Relaxed structures from a DFT study of a neutral S atom on Si's site in clean Si(001)-2×1, strained by −3.0% in its plane

They can include metastable forms and reference structures, such as a clean host or a free molecule. Learned potentials proposed many of the starting structures, and made any amorphous part.

A slab (H32SSi223), relaxed in r2SCAN+rVV10 with the first 64 atoms held:
256
Lattice="14.9135 0 0 0 14.9135 0 0 0 32.5" pbc="T T F"
H 1.111 1.864 6
H 2.618 1.864 6
H 4.839 1.864 6
H 6.346 1.864 6
H 8.568 1.864 6
H 10.074 1.864 6
H 12.296 1.864 6
H 13.803 1.864 6
H 1.111 5.593 6
H 2.618 5.593 6
H 4.839 5.593 6
H 6.346 5.593 6
H 8.568 5.593 6
H 10.074 5.593 6
H 12.296 5.593 6
H 13.803 5.593 6
H 1.111 9.321 6
H 2.618 9.321 6
H 4.839 9.321 6
H 6.346 9.321 6
H 8.568 9.321 6
H 10.074 9.321 6
H 12.296 9.321 6
H 13.803 9.321 6
H 1.111 13.049 6
H 2.618 13.049 6
H 4.839 13.049 6
H 6.346 13.049 6
H 8.568 13.049 6
H 10.074 13.049 6
H 12.296 13.049 6
H 13.803 13.049 6
Si 0 1.864 6.993
Si 3.728 1.864 6.993
Si 7.457 1.864 6.993
Si 11.185 1.864 6.993
Si 0 5.593 6.993
Si 3.728 5.593 6.993
Si 7.457 5.593 6.993
Si 11.185 5.593 6.993
Si 0 9.321 6.993
Si 3.728 9.321 6.993
Si 7.457 9.321 6.993
Si 11.185 9.321 6.993
Si 0 13.049 6.993
Si 3.728 13.049 6.993
Si 7.457 13.049 6.993
Si 11.185 13.049 6.993
Si 0 0 8.38
Si 3.728 0 8.38
Si 7.457 0 8.38
Si 11.185 0 8.38
Si 0 3.728 8.38
Si 3.728 3.728 8.38
Si 7.457 3.728 8.38
Si 11.185 3.728 8.38
Si 0 7.457 8.38
Si 3.728 7.457 8.38
Si 7.457 7.457 8.38
Si 11.185 7.457 8.38
Si 0 11.185 8.38
Si 3.728 11.185 8.38
Si 7.457 11.185 8.38
Si 11.185 11.185 8.38
Si 1.864 0 9.763
Si 5.592 -0.001 9.772
Si 9.321 0 9.764
Si 1.864 3.728 9.764
Si 5.593 3.728 9.772
Si 9.321 3.728 9.764
Si 13.049 3.728 9.772
Si 1.864 7.457 9.764
Si 5.592 7.457 9.772
Si 9.321 7.457 9.764
Si 13.049 7.457 9.772
Si 1.864 11.186 9.764
Si 5.593 11.186 9.772
Si 9.321 11.186 9.763
Si 13.049 11.187 9.772
Si 13.049 14.912 9.772
Si 1.863 1.863 11.148
Si 9.321 1.864 11.149
Si 1.863 5.593 11.148
Si 9.322 5.593 11.148
Si 1.864 9.322 11.149
Si 9.322 9.322 11.148
Si 1.865 13.05 11.149
Si 9.321 13.049 11.149
Si 5.592 1.863 11.164
Si 13.049 1.863 11.162
Si 5.593 5.593 11.163
Si 13.049 5.593 11.163
Si 5.593 9.322 11.164
Si 13.05 9.322 11.162
Si 5.593 13.049 11.166
Si 13.049 13.049 11.168
Si 0.007 1.861 12.544
Si 3.719 1.862 12.544
Si 7.465 1.861 12.545
Si 11.177 1.863 12.544
Si 0.008 5.593 12.545
Si 3.72 5.592 12.544
Si 7.466 5.593 12.544
Si 11.177 5.593 12.545
Si 0.008 9.322 12.545
Si 3.72 9.324 12.545
Si 7.466 9.323 12.544
Si 11.178 9.324 12.544
Si 0.011 13.049 12.548
Si 3.719 13.049 12.547
Si 7.466 13.05 12.547
Si 11.174 13.05 12.548
Si 0.014 0 13.937
Si 3.713 0 13.936
Si 7.474 0 13.938
Si 11.168 0.001 13.937
Si 0.009 3.725 13.93
Si 3.708 3.727 13.932
Si 7.47 3.727 13.931
Si 11.171 3.727 13.933
Si 0.014 7.458 13.933
Si 3.715 7.458 13.931
Si 7.477 7.458 13.932
Si 11.176 7.46 13.93
Si 0.017 11.184 13.937
Si 3.711 11.186 13.938
Si 7.472 11.185 13.936
Si 11.171 11.186 13.937
Si 1.857 3.723 15.348
Si 5.589 3.723 15.289
Si 9.319 3.725 15.349
Si 13.048 3.725 15.297
Si 1.866 7.46 15.348
Si 5.596 7.462 15.289
Si 9.328 7.462 15.348
Si 13.051 7.46 15.297
Si 5.592 11.188 15.297
Si 13.052 11.191 15.296
Si 5.593 14.911 15.297
Si 13.047 14.908 15.296
Si 9.321 0.004 15.361
Si 1.864 11.181 15.36
Si 9.32 11.187 15.355
Si 1.865 14.912 15.355
Si 5.588 1.864 16.674
Si 13.04 1.857 16.671
Si 1.85 5.592 16.739
Si 5.593 5.592 16.658
Si 9.336 5.594 16.739
Si 13.049 5.593 16.671
Si 5.597 9.321 16.674
Si 13.059 9.328 16.671
Si 5.593 13.049 16.679
Si 13.049 13.049 16.684
Si 1.854 1.864 16.756
Si 9.315 1.871 16.763
Si 1.87 9.314 16.763
Si 9.331 9.321 16.756
Si 1.858 13.048 16.757
Si 9.327 13.05 16.757
Si 14.86 1.848 18.101
Si 3.764 1.854 18.101
Si 7.403 1.862 18.113
Si 11.221 1.864 18.109
Si 3.761 5.589 18.072
Si 7.424 5.596 18.072
Si 11.228 5.589 18.103
Si 14.87 5.596 18.103
Si 3.782 9.323 18.113
Si 7.421 9.332 18.101
Si 11.239 9.338 18.101
Si 14.878 9.321 18.109
Si 3.764 13.044 18.101
Si 11.226 13.048 18.115
Si 7.421 13.054 18.101
Si 14.873 13.05 18.115
Si 7.385 -0.001 19.503
Si 11.226 0.002 19.501
Si 3.758 3.741 19.475
Si 11.256 3.727 19.5
Si 14.832 3.719 19.469
Si 7.422 3.753 19.483
Si 3.764 7.432 19.483
Si 7.427 7.444 19.475
Si 11.267 7.466 19.469
Si 14.842 7.458 19.5
Si 3.8 11.186 19.503
Si 7.427 11.192 19.491
Si 11.268 11.188 19.514
Si 14.872 11.183 19.501
Si 3.758 14.907 19.491
Si 14.831 14.911 19.514
Si 1.835 3.7 20.741
Si 9.35 7.486 20.74
Si 9.305 0 20.783
Si 9.331 3.711 20.775
Si 1.855 7.474 20.775
Si 1.88 11.185 20.783
Si 9.339 11.197 20.786
Si 1.846 14.902 20.786
Si 5.587 3.701 20.943
Si 5.598 7.484 20.943
Si 5.561 0.01 20.979
Si 13.017 0.007 21.015
Si 13.061 3.732 21.006
Si 13.037 7.453 21.006
Si 5.624 11.175 20.979
Si 13.081 11.178 21.015
Si 1.843 1.861 22.132
Si 1.829 5.572 22.066
Si 9.357 5.613 22.065
Si 9.342 9.324 22.133
Si 9.305 1.859 22.156
Si 1.88 9.326 22.155
Si 1.866 13.043 22.159
Si 9.319 13.056 22.159
S 5.593 5.593 22.344
Si 5.572 1.877 22.436
Si 13.041 1.877 22.442
Si 13.049 5.593 22.436
Si 5.614 9.307 22.436
Si 13.058 9.308 22.442
Si 5.593 13.049 22.423
Si 13.049 13.049 22.432
Si 7.532 1.745 23.695
Si 0.106 1.77 23.702
Si 3.601 1.971 23.68
Si 11.067 1.988 23.715
Si 3.52 5.387 23.66
Si 11.059 5.483 23.69
Si 0.126 5.703 23.691
Si 7.666 5.797 23.659
Si 0.118 9.198 23.715
Si 7.584 9.213 23.68
Si 3.652 9.438 23.694
Si 11.079 9.416 23.703
Si 3.64 12.914 23.712
Si 11.091 12.936 23.715
Si 0.094 13.163 23.715
Si 7.546 13.183 23.712
Si 8.375 3.739 24.444
Si 2.81 7.444 24.446
Si 10.187 0.002 24.464
Si 1.008 3.741 24.513
Si 10.177 7.445 24.514
Si 0.999 11.184 24.464
Si 8.441 11.202 24.46
Si 2.744 14.895 24.46
Si 0.546 0.011 25.22
Si 7.98 0.014 25.244
Si 10.572 3.747 25.224
Si 0.612 7.439 25.225
Si 3.205 11.169 25.244
Si 10.639 11.175 25.22
Si 3.25 3.689 25.268
Si 7.935 7.494 25.269

A slab (H32SSi223), relaxed in r2SCAN+rVV10 with the first 64 atoms held:
256
Lattice="14.9135 0 0 0 14.9135 0 0 0 32.5" pbc="T T F"
H 1.111 1.864 6
H 2.618 1.864 6
H 4.839 1.864 6
H 6.346 1.864 6
H 8.568 1.864 6
H 10.074 1.864 6
H 12.296 1.864 6
H 13.803 1.864 6
H 1.111 5.593 6
H 2.618 5.593 6
H 4.839 5.593 6
H 6.346 5.593 6
H 8.568 5.593 6
H 10.074 5.593 6
H 12.296 5.593 6
H 13.803 5.593 6
H 1.111 9.321 6
H 2.618 9.321 6
H 4.839 9.321 6
H 6.346 9.321 6
H 8.568 9.321 6
H 10.074 9.321 6
H 12.296 9.321 6
H 13.803 9.321 6
H 1.111 13.049 6
H 2.618 13.049 6
H 4.839 13.049 6
H 6.346 13.049 6
H 8.568 13.049 6
H 10.074 13.049 6
H 12.296 13.049 6
H 13.803 13.049 6
Si 0 1.864 6.993
Si 3.728 1.864 6.993
Si 7.457 1.864 6.993
Si 11.185 1.864 6.993
Si 0 5.593 6.993
Si 3.728 5.593 6.993
Si 7.457 5.593 6.993
Si 11.185 5.593 6.993
Si 0 9.321 6.993
Si 3.728 9.321 6.993
Si 7.457 9.321 6.993
Si 11.185 9.321 6.993
Si 0 13.049 6.993
Si 3.728 13.049 6.993
Si 7.457 13.049 6.993
Si 11.185 13.049 6.993
Si 0 0 8.38
Si 3.728 0 8.38
Si 7.457 0 8.38
Si 11.185 0 8.38
Si 0 3.728 8.38
Si 3.728 3.728 8.38
Si 7.457 3.728 8.38
Si 11.185 3.728 8.38
Si 0 7.457 8.38
Si 3.728 7.457 8.38
Si 7.457 7.457 8.38
Si 11.185 7.457 8.38
Si 0 11.185 8.38
Si 3.728 11.185 8.38
Si 7.457 11.185 8.38
Si 11.185 11.185 8.38
Si 1.864 -0.001 9.763
Si 5.592 -0.001 9.772
Si 9.321 -0.001 9.764
Si 1.864 3.728 9.764
Si 5.593 3.728 9.772
Si 9.321 3.728 9.764
Si 13.049 3.728 9.772
Si 1.864 7.457 9.764
Si 5.592 7.457 9.772
Si 9.321 7.457 9.764
Si 13.049 7.457 9.772
Si 1.864 11.186 9.764
Si 5.593 11.186 9.772
Si 9.321 11.186 9.763
Si 13.049 11.187 9.772
Si 13.049 14.912 9.772
Si 1.863 1.863 11.148
Si 9.322 1.863 11.148
Si 1.863 5.593 11.148
Si 9.322 5.592 11.148
Si 1.863 9.322 11.148
Si 9.322 9.322 11.148
Si 1.864 13.049 11.149
Si 9.321 13.049 11.149
Si 5.592 1.863 11.164
Si 13.049 1.863 11.162
Si 5.593 5.593 11.163
Si 13.049 5.593 11.163
Si 5.593 9.322 11.164
Si 13.05 9.322 11.162
Si 5.593 13.049 11.166
Si 13.049 13.049 11.168
Si 0.007 1.861 12.544
Si 3.718 1.862 12.544
Si 7.466 1.862 12.544
Si 11.177 1.862 12.545
Si 0.008 5.593 12.546
Si 3.719 5.593 12.544
Si 7.466 5.592 12.544
Si 11.177 5.592 12.546
Si 0.008 9.323 12.545
Si 3.719 9.323 12.544
Si 7.467 9.323 12.544
Si 11.178 9.324 12.544
Si 0.011 13.049 12.549
Si 3.719 13.049 12.547
Si 7.467 13.05 12.547
Si 11.174 13.049 12.549
Si 0.014 0 13.938
Si 3.711 0 13.936
Si 7.475 0.001 13.938
Si 11.169 0.001 13.938
Si 0.008 3.725 13.931
Si 3.707 3.727 13.931
Si 7.47 3.726 13.931
Si 11.17 3.726 13.933
Si 0.015 7.459 13.933
Si 3.715 7.459 13.931
Si 7.479 7.458 13.931
Si 11.177 7.46 13.931
Si 0.017 11.184 13.938
Si 3.71 11.184 13.938
Si 7.474 11.185 13.936
Si 11.171 11.185 13.938
Si 1.856 3.723 15.349
Si 5.588 3.723 15.286
Si 9.319 3.725 15.349
Si 13.047 3.725 15.297
Si 1.866 7.461 15.349
Si 5.597 7.462 15.286
Si 9.329 7.462 15.349
Si 13.052 7.461 15.297
Si 5.593 11.186 15.294
Si 13.051 11.19 15.298
Si 5.593 14.912 15.294
Si 13.047 14.909 15.298
Si 1.864 -0.001 15.357
Si 9.321 0.004 15.361
Si 1.864 11.181 15.361
Si 9.321 11.186 15.357
Si 5.584 1.864 16.672
Si 13.039 1.858 16.674
Si 1.849 5.593 16.74
Si 5.592 5.593 16.654
Si 9.336 5.593 16.74
Si 13.049 5.593 16.67
Si 5.601 9.321 16.673
Si 13.06 9.327 16.674
Si 5.593 13.049 16.673
Si 13.049 13.049 16.684
Si 1.852 1.865 16.758
Si 9.316 1.871 16.765
Si 1.869 9.314 16.765
Si 9.333 9.32 16.758
Si 1.858 13.048 16.758
Si 9.328 13.051 16.758
Si 14.858 1.85 18.106
Si 3.763 1.856 18.103
Si 7.4 1.86 18.109
Si 11.221 1.868 18.114
Si 3.762 5.591 18.07
Si 7.422 5.594 18.07
Si 11.23 5.59 18.104
Si 14.868 5.595 18.104
Si 3.785 9.325 18.109
Si 7.423 9.329 18.104
Si 11.241 9.335 18.106
Si 14.878 9.317 18.114
Si 3.767 13.047 18.097
Si 14.872 13.047 18.117
Si 7.418 13.052 18.097
Si 11.227 13.051 18.117
Si 11.23 0.005 19.505
Si 3.758 3.744 19.474
Si 7.416 3.749 19.477
Si 11.258 3.733 19.506
Si 14.829 3.722 19.476
Si 3.768 7.436 19.477
Si 7.426 7.44 19.475
Si 11.269 7.463 19.476
Si 14.841 7.453 19.506
Si 3.805 11.19 19.497
Si 7.426 11.194 19.492
Si 11.265 11.19 19.514
Si 14.869 11.18 19.505
Si 3.76 14.905 19.492
Si 7.381 14.909 19.497
Si 14.834 14.908 19.514
Si 1.837 3.703 20.739
Si 9.348 7.481 20.739
Si 9.3 0.001 20.774
Si 9.324 3.726 20.768
Si 1.86 7.46 20.768
Si 1.885 11.184 20.773
Si 9.337 11.193 20.786
Si 1.848 14.905 20.785
Si 5.587 3.707 20.94
Si 5.596 7.479 20.941
Si 5.563 0.011 20.979
Si 13.025 0.009 21.017
Si 13.06 3.74 21.018
Si 13.039 7.445 21.018
Si 5.623 11.175 20.979
Si 13.074 11.175 21.017
Si 1.843 1.864 22.129
Si 9.31 1.867 22.137
Si 1.808 5.571 22.076
Si 9.378 5.614 22.077
Si 1.876 9.319 22.138
Si 9.343 9.321 22.128
Si 1.865 13.039 22.157
Si 9.32 13.059 22.159
S 5.592 5.592 22.323
Si 5.571 1.879 22.434
Si 13.068 1.877 22.446
Si 5.615 9.307 22.434
Si 13.032 9.307 22.447
Si 5.593 13.05 22.426
Si 13.05 13.049 22.433
Si 13.05 5.593 22.471
Si 0.138 1.829 23.711
Si 7.54 1.768 23.692
Si 3.601 1.977 23.684
Si 11.078 1.964 23.694
Si 3.498 5.361 23.689
Si 11.046 5.506 23.712
Si 0.141 5.678 23.711
Si 7.694 5.83 23.697
Si 0.108 9.219 23.696
Si 7.586 9.211 23.683
Si 3.647 9.422 23.693
Si 11.047 9.354 23.71
Si 3.638 12.912 23.719
Si 11.094 12.917 23.727
Si 0.092 13.18 23.726
Si 7.546 13.189 23.721
Si 8.425 3.755 24.435
Si 2.766 7.434 24.433
Si 8.465 11.205 24.445
Si 2.721 14.897 24.445
Si 1.007 11.199 24.451
Si 10.178 14.898 24.451
Si 0.94 3.76 24.757
Si 10.246 7.424 24.76
Si 0.531 0.04 25.215
Si 7.975 0.031 25.246
Si 10.613 3.722 25.204
Si 0.578 7.461 25.204
Si 10.655 11.142 25.215
Si 3.211 11.158 25.246
Si 3.293 3.678 25.306
Si 7.894 7.513 25.311

A slab (H32SSi223), relaxed in r2SCAN+rVV10 with the first 64 atoms held:
256
Lattice="14.9135 0 0 0 14.9135 0 0 0 32.5" pbc="T T F"
H 1.111 1.864 6
H 2.618 1.864 6
H 4.839 1.864 6
H 6.346 1.864 6
H 8.568 1.864 6
H 10.074 1.864 6
H 12.296 1.864 6
H 13.803 1.864 6
H 1.111 5.593 6
H 2.618 5.593 6
H 4.839 5.593 6
H 6.346 5.593 6
H 8.568 5.593 6
H 10.074 5.593 6
H 12.296 5.593 6
H 13.803 5.593 6
H 1.111 9.321 6
H 2.618 9.321 6
H 4.839 9.321 6
H 6.346 9.321 6
H 8.568 9.321 6
H 10.074 9.321 6
H 12.296 9.321 6
H 13.803 9.321 6
H 1.111 13.049 6
H 2.618 13.049 6
H 4.839 13.049 6
H 6.346 13.049 6
H 8.568 13.049 6
H 10.074 13.049 6
H 12.296 13.049 6
H 13.803 13.049 6
Si 0 1.864 6.993
Si 3.728 1.864 6.993
Si 7.457 1.864 6.993
Si 11.185 1.864 6.993
Si 0 5.593 6.993
Si 3.728 5.593 6.993
Si 7.457 5.593 6.993
Si 11.185 5.593 6.993
Si 0 9.321 6.993
Si 3.728 9.321 6.993
Si 7.457 9.321 6.993
Si 11.185 9.321 6.993
Si 0 13.049 6.993
Si 3.728 13.049 6.993
Si 7.457 13.049 6.993
Si 11.185 13.049 6.993
Si 0 0 8.38
Si 3.728 0 8.38
Si 7.457 0 8.38
Si 11.185 0 8.38
Si 0 3.728 8.38
Si 3.728 3.728 8.38
Si 7.457 3.728 8.38
Si 11.185 3.728 8.38
Si 0 7.457 8.38
Si 3.728 7.457 8.38
Si 7.457 7.457 8.38
Si 11.185 7.457 8.38
Si 0 11.185 8.38
Si 3.728 11.185 8.38
Si 7.457 11.185 8.38
Si 11.185 11.185 8.38
Si 5.593 -0.001 9.771
Si 9.321 0 9.763
Si 13.048 -0.001 9.77
Si 1.864 3.728 9.764
Si 5.593 3.728 9.772
Si 9.321 3.728 9.764
Si 13.049 3.728 9.772
Si 1.864 7.457 9.765
Si 5.593 7.457 9.772
Si 9.321 7.457 9.764
Si 13.049 7.457 9.772
Si 1.864 11.187 9.765
Si 5.593 11.186 9.772
Si 9.321 11.185 9.764
Si 13.049 11.187 9.772
Si 1.864 14.911 9.764
Si 1.864 1.862 11.148
Si 9.323 1.863 11.148
Si 9.322 5.592 11.148
Si 1.863 9.322 11.148
Si 9.322 9.321 11.149
Si 9.32 13.05 11.148
Si 5.595 1.863 11.163
Si 13.049 1.862 11.162
Si 1.863 5.592 11.15
Si 5.594 5.592 11.163
Si 13.048 5.592 11.163
Si 5.595 9.322 11.162
Si 13.049 9.323 11.162
Si 1.863 13.05 11.154
Si 5.594 13.05 11.165
Si 13.045 13.052 11.165
Si 0.008 1.86 12.543
Si 3.722 1.861 12.542
Si 7.468 1.861 12.545
Si 11.178 1.861 12.545
Si 0.005 5.591 12.546
Si 3.721 5.592 12.544
Si 7.467 5.591 12.545
Si 11.177 5.591 12.546
Si 0.006 9.325 12.544
Si 3.721 9.323 12.541
Si 7.467 9.323 12.546
Si 11.178 9.322 12.546
Si 0.002 13.054 12.547
Si 3.723 13.051 12.549
Si 7.468 13.05 12.547
Si 11.171 13.051 12.549
Si 0.012 0.002 13.941
Si 3.718 0.003 13.939
Si 7.474 -0.001 13.94
Si 11.167 0.001 13.94
Si 0.011 3.722 13.931
Si 3.719 3.724 13.929
Si 7.481 3.725 13.933
Si 11.176 3.724 13.933
Si 0.004 7.46 13.93
Si 3.711 7.459 13.929
Si 7.471 7.457 13.932
Si 11.168 7.457 13.933
Si 0.005 11.19 13.934
Si 3.719 11.184 13.933
Si 7.479 11.186 13.937
Si 11.168 11.185 13.937
Si 5.598 0 15.304
Si 13.045 -0.001 15.301
Si 1.865 3.719 15.339
Si 5.6 3.719 15.288
Si 13.051 3.721 15.299
Si 1.856 7.463 15.339
Si 5.59 7.46 15.29
Si 13.043 7.459 15.299
Si 1.862 11.2 15.338
Si 5.601 11.186 15.295
Si 13.042 11.186 15.303
Si 1.868 0.003 15.355
Si 9.319 0.003 15.364
Si 9.33 3.721 15.352
Si 9.319 7.457 15.352
Si 9.324 11.18 15.363
Si 5.613 1.867 16.685
Si 13.042 1.859 16.686
Si 1.85 5.589 16.723
Si 5.596 5.587 16.656
Si 9.336 5.588 16.745
Si 13.047 5.589 16.67
Si 1.838 9.336 16.726
Si 5.6 9.321 16.673
Si 13.018 9.321 16.683
Si 5.6 13.046 16.678
Si 13.056 13.051 16.683
Si 1.87 1.866 16.756
Si 9.329 1.868 16.77
Si 9.315 9.311 16.765
Si 9.336 13.048 16.76
Si 1.879 13.053 16.755
Si 3.785 1.853 18.102
Si 7.429 1.867 18.134
Si 11.225 1.86 18.133
Si 14.876 1.858 18.1
Si 3.755 5.585 18.057
Si 7.423 5.581 18.077
Si 11.231 5.588 18.108
Si 14.875 5.59 18.091
Si 7.413 9.309 18.124
Si 11.202 9.301 18.137
Si 14.854 9.339 18.087
Si 3.748 9.359 18.056
Si 7.428 13.041 18.099
Si 3.781 13.055 18.115
Si 11.237 13.053 18.118
Si 14.891 13.055 18.101
Si 3.727 7.474 19.396
Si 3.838 0.004 19.515
Si 14.894 0 19.498
Si 3.763 3.736 19.467
Si 11.23 3.737 19.51
Si 14.827 3.725 19.481
Si 7.425 3.758 19.516
Si 7.419 7.414 19.494
Si 11.223 7.425 19.533
Si 14.818 7.47 19.456
Si 3.777 11.183 19.497
Si 7.4 11.183 19.499
Si 11.231 11.185 19.503
Si 14.84 11.194 19.492
Si 7.445 14.897 19.495
Si 11.277 14.908 19.527
Si 1.843 3.697 20.738
Si 1.835 7.502 20.7
Si 1.909 0.008 20.777
Si 9.328 3.758 20.823
Si 9.305 7.383 20.836
Si 1.848 11.195 20.769
Si 9.313 11.183 20.787
Si 9.35 14.892 20.8
Si 5.524 7.481 20.858
Si 5.664 0.021 21.006
Si 13.107 0.003 21.01
Si 5.569 3.717 20.955
Si 13.04 3.737 21.001
Si 13.06 7.444 21.004
Si 5.589 11.158 20.985
Si 13.038 11.189 20.996
Si 1.851 5.615 22
Si 9.365 1.86 22.123
Si 1.872 9.322 22.124
Si 9.334 9.296 22.108
Si 1.883 13.056 22.142
Si 1.916 1.869 22.159
S 5.537 5.644 22.219
Si 9.337 13.031 22.192
Si 9.361 5.561 22.292
Si 13.088 1.878 22.424
Si 13.079 5.589 22.447
Si 5.628 9.258 22.401
Si 13.072 9.32 22.414
Si 5.633 13.033 22.43
Si 13.06 13.047 22.432
Si 5.693 1.894 22.474
Si 3.612 5.712 23.494
Si 0.176 5.495 23.65
Si 3.717 1.69 23.702
Si 11.105 1.826 23.652
Si 7.674 1.898 23.743
Si 0.145 2.015 23.715
Si 3.664 9.178 23.657
Si 7.605 9.222 23.666
Si 11.096 9.243 23.659
Si 0.12 9.437 23.715
Si 0.115 12.948 23.706
Si 3.661 13.139 23.693
Si 11.15 5.737 23.78
Si 7.559 12.802 23.765
Si 11.123 13.199 23.758
Si 7.729 5.117 24.028
Si 2.871 3.7 24.373
Si 1.096 7.461 24.402
Si 2.769 11.153 24.442
Si 10.191 11.21 24.448
Si 8.524 14.78 24.443
Si 1.02 0.017 24.451
Si 8.507 7.235 24.517
Si 10.333 3.76 24.711
Si 10.71 0.076 25.223
Si 0.687 3.785 25.208
Si 3.337 7.389 25.155
Si 10.705 7.538 25.246
Si 7.994 10.999 25.226
Si 0.574 11.191 25.227
Si 3.226 14.88 25.238
Si 8.179 3.42 25.558
